Computed values

1. Ba–O center in Ga₁₇In₁₉N₃₆ (layer thickness 10 nm): VASP (HSE06 on PBE+U geometries) level above the valence edge 0.6745 eV, barrier to electron capture 0.0922 eV
2. ErCu₂Ge₂ (#139): DFT (r2SCAN) formation energy -0.53 eV/atom
3. NbOCl₂F (#2): r²SCAN+rVV10 volume 21.4 Å³/atom
4. Si: silicon with 2 B added and 4 Si removed, in charge state −1, structure 46979a: our DFT code (PBEsol) energy from the start -0.25 eV